crystal & space group & functional & result \\
\hline
CsCuZrTeSe$_{2}$ & Cmcm & r2SCAN+rVV10 & distance to the convex hull 22 meV per atom; cohesive energy 4.34 eV per atom; mass per unit volume 5.46 g/cm³; ΔH$_{f}$ (incl. SOC) -1.201 eV per atom \\
Ca3Mo2O7 & Cc & DFT-HSE06 & calculated direct band gap 1.71 eV \\
CaPdSi$_{2}$ & Cmcm & DFT-r2SCAN & interband contribution to ε$_{2}$ at 0.5 eV 34; interband contribution to ε$_{2}$ at 0.75 eV 24; interband contribution to ε$_{2}$ at 1 eV 24; interband contribution to ε$_{2}$ at 1.25 eV 16; interband contribution to ε$_{2}$ at 1.5 eV 11; interband contribution to ε$_{2}$ at 2 eV 8.3 \\
SrNiC$_{2}$ & Amm2 & DFT-r2SCAN & hole effective mass along [001] 0.73 m_0; m$_{h}$* (∥ a) 3.0 m_0; b-axis hole effective mass 4.2 m_0 \\
AgNiF$_{3}$ & Pnma & r2SCAN+U & volume per atom 12.2 A^3/atom \\
K$_{2}$PbSnCl$_{6}$ & R3 & r2SCAN+rVV10 & E$_{f}$ -1.70 eV per atom \\
YIrIn$_{5}$ & P4/mmm & DFT-r2SCAN & Y 4d PDOS at E$_{F}$ (states/eV/Y atom) 0.40; Ir 5d PDOS at E$_{F}$ (states/eV/Ir atom) 0.34; In 5s PDOS at E$_{F}$ (states/eV/In atom) 0.052; In 5p PDOS at E$_{F}$ (states/eV/In atom) 0.21 \\
Pt$_{8}$In$_{2}$As & P4/mmm & DFT-r2SCAN & electron occupation of the 5d subshell per platinum atom 9.0; occupied Pt 5d band center relative to the Fermi level -3.15 eV; electron occupation of the 5s subshell per indium atom 1.1; occupied In 5s band center relative to the Fermi level -6.58 eV; electron occupation of the 5p subshell per indium atom 2.1; occupied In 5p band center relative to the Fermi level -4.66 eV \\
RbLaTeSe & R3m & r2SCAN+rVV10 & zz component of the Rb electric-field-gradient tensor in its principal axis system -3.03 ×10²¹ V/m²; electric field gradient asymmetry η at the rubidium nucleus 0.00; Rb NQCC (absolute value) 9.77 MHz; highest nuclear quadrupole resonance frequency of rubidium 4.88 MHz; zz component of the La electric-field-gradient tensor in its principal axis system 3.63 ×10²¹ V/m²; electric field gradient asymmetry η at the lanthanum nucleus 0.00 \\
Cs2PuB2O7 & C2/c & DFT-r2SCAN & effective mass of electrons in the [101] direction 9.7 m_0; electron effective mass along b 26 m_0 \\
Nb$_{3}$Mo$_{2}$Rh & P4/mmm & DFT-r2SCAN & reflection dip wavelength λ$_{dip}$ 400 nm; dip reflectance 53 % \\
La$_{12}$Ni$_{6}$Ga & Im$\bar{3}$ & DFT-r2SCAN & electron occupation of the 4s subshell per gallium atom 1.3; occupied Ga 4s band center relative to the Fermi level -5.82 eV; electron occupation of the 4p subshell per gallium atom 2.2; occupied Ga 4p band center relative to the Fermi level -1.21 eV \\